Calculated properties

At the DFT-PBE level, GaAlSbBi (R3m) (remark: doubtful) shows a second-order elastic constant C44 of 20.76 GPa, a νH of 0.266, a polycrystalline longitudinal sound velocity of 3.585 km s⁻¹, an isotropic aggregate VS of 2.024 km s⁻¹ and a θD from the mean sound velocity of 211.7 K.
According to DFT (LDA), a neutral zirconium vacancy (site 2 of 4) in Zr6CN5 (P2/m) (24 atoms per supercell, pure elements as reference) (remark: doubtful: it includes the strain energy of another functional's geometry) has a formation enthalpy of 4.81 eV.
At the DFT-HSE06 level, the SiSn (100) surface (Pmm2) (14.9 Å film with H-terminated surfaces) shows an ionisation energy of 4.82 eV.
According to PET-OMat-S (machine-learned potential), CoAsP (P21) has a formation energy of -0.39 eV atom⁻¹.
According to PBE+D3(BJ), MoWTe4 (Pmn21) has a V/N of 24.5 A^3/atom.
According to DFT-PBE, the Pb3SSeTe (010) surface (Imm2) (9.5 Å thick film) has an E_vac − E_CBM of 3.76 eV.
According to DFT-PBEsol, the dititanium carbide (11-20) surface (R-3m) (4.6 Å thick film) has a surface energy γ of 3.16 J/m^2.
At the DFT-PBE level, Sb substituting for Ge (site 3 of 4) in Ge2Si (P-1) (1 in 16) (remark: doubtful) shows a substitution energy of 0.71 eV.
According to DFT (LDA), a two-dimensional (2D) nanosheet of GeSb2Se2Te2 (R3m) (1-layer-thick film) (remark: doubtful) has an E_vac − E_CBM of 5.35 eV.
According to DFT-PBE, germanium replacing nitrogen (next to 3 Al and 1 In) in Al3InSc2N6 (P31m) (1 of 18 replaced) (remark: doubtful: it includes the strain energy of another functional's geometry) has a substitution energy of 4.43 eV.
According to DFT-PBE, Ge3Sn (R3m) has an electronic density of states near the Fermi level (within about 0.2 eV) of 0.076 states/eV per atom.
According to B3LYP, a neutral germanium vacancy (site 3 of 7) in SiGe7 (P3m1) (supercell of 72 atoms) has a total spin magnetic moment of the cell of 1.99 μB and a maximum site-projected spin moment of 0.103 μB.
At the MACE-MPA-0 (machine-learned potential) level, neutral zirconium on the silicon site (site 1 of 2) in ZrHfSi2O8 (I-4m2) (36 atoms per supercell, pure elements as reference) shows a formation enthalpy of 1.96 eV.
At the HSE06@PBE level, the rock-salt sodium fluoride (001) surface (Fm-3m) (6.8 Å thick film) shows an E_vac − E_CBM of 0.84 eV.
At the DFT (LDA) level, a neutral Nb vacancy (next to 6 Se) in NbSSe (P-6m2) (24-atom cell, from the pure elements) (remark: doubtful: it includes the strain energy of another functional's geometry) shows a formation enthalpy of 4.45 eV.
According to DFT-PBEsol, the beta-NaFeO2-type magnesium silicon nitride (100) surface (13.2 Å thick film) has a surface energy γ of 2.04 J/m^2.